First-principles data

With PBEsol, we obtain for PPtS (001) in P2$_1$3 (8.7 Å film) a surface energy of 0.47 J/m2.
Calculations on MnNaO$_4$Rb$_2$ in P2$_1$/m with r2SCAN yield a largest single-site spin moment (m$_{max}$) of 1.547 μ_B.
Calculations on a sheet of TaS2 with r2SCAN+SOC yield an average DOS within approximately ±0.4 eV of the Fermi level of 0.453 states/eV per atom.
Calculations on C$_2$CuGa$_3$La$_2$Os$_4$ in I4mm with PBEsol yield an average DOS within approximately ±0.4 eV of the Fermi level of 0.348 states/eV per atom, a Voigt–Reuss–Hill shear modulus of 115.1 GPa, a Young's modulus E in the Hill approximation of 286.9 GPa, a highest Gamma-point phonon wavenumber of the calculated cell of 783.4 1/cm, a Poisson's ratio ν$_H$ in the Hill approximation of 0.246 and a speed of sound (longitudinal, polycrystalline) of 5.378 km/s.